Calculated properties

* CuMn2Se4 (Fd-3m), spins up-up-down-down: PBEsol magnetization M 0.00 μB per atom
* Mn1 Pd3 Zn4 (P4/mmm, No. 123), (001) in-plane biaxial strain of -2%: PBEsol magnetization M 0.34 μB per atom
* Mg6 O2 Os1 S6 (I4/mmm, No. 139): r2SCAN magnetization M 0.13 μB per atom
* Co1 Cu1 Ni2 Pd4 (P4mm, No. 99), +2% biaxial strain in (001), no Poisson relaxation: HSE06 (remark: doubtful: it relaxed to a cell whose proportions differ from the given one's by over 8%) magnetization M 0.71 μB per atom